Computed values

* Na3AlP2 (space group C2/c), -4.5% biaxial strain in the (001) plane: GLLB-SC conduction-band effective mass 0.57 m_e
* KLiTa2O6 (space group Pmm2): LDA conduction-band effective mass 0.46 m_e